Computed values

Formula & Space group & System & Functional & Remark & CBM depth below vacuum [eV] \\
\hline
2H-WSSe & P6$_3$mc, #186 & freestanding sheet, 2L & r²SCAN & doubtful & 3.44 \\